La3CoIn (P1) was studied in r²SCAN, where its 5s orbital population per In atom (occupied states) equals 1.2, its occupied In 5s band center relative to the Fermi level equals -5.59 eV, its 5p orbital population per In atom (occupied states) equals 2.2 and its occupied In 5p band center relative to the Fermi level equals -1.55 eV.

triclinic C14H13N3O8 (P-1) was studied in r2SCAN+rVV10, where its 2p orbital population per C atom (occupied states) equals 2.6, its occupied C 2p band centre relative to the VBM equals -5.63 eV, its 1s orbital population per H atom (occupied states) equals 0.5, its occupied H 1s band centre relative to the VBM equals -7.31 eV, its 2p orbital population per O atom (occupied states) equals 4.6 and its occupied O 2p band centre relative to the VBM equals -4.84 eV.